Simulation summary

r2SCAN shifted to the HSE06 gap predicts that tetragonal Ba<sub>3</sub>N<sub>2</sub>OZn (P4/mmm) has a static refractive index n(0) of 2.37, an electronic dielectric constant of 5.62, a n at 589 nm of 2.40, a double refraction at long wavelengths of 0.536, an optical birefringence at 589 nm of 0.339 and a direct absorption edge (α = 1 μm⁻¹) of 1.31 eV.